Calculations on PdAu(100) in Pmma, orthorhombic (9.3 Å thick film) with HSE06 yield a calculated band gap of 0.00 eV.
Calculations on In2 S1 Se1 Te1 in Cm, #8 with HSE06+D3(BJ) yield a calculated band gap of 0.00 eV.
Calculations on Rh<sub>5</sub>Ni<sub>4</sub>(101) in I4/mmm, tetragonal (6.6 Å thick film) with PBEsol yield a calculated band gap of 0.00 eV.
Calculations on FePtNi<sub>2</sub> in I4/mmm, tetragonal with BEEF-vdW yield a calculated band gap of 0.00 eV.